According to r²SCAN, HfTiVTa2C5 in Pm, No. 6 (+0.8% isotropic strain within the (001) plane) has a density of states within about 0.4 eV of the Fermi energy of 0.313 states/eV per atom, an energy difference ΔE with respect to the unstrained lattice of 2.572 meV/atom and an average in-plane stress (tensile positive) of 4.654 GPa.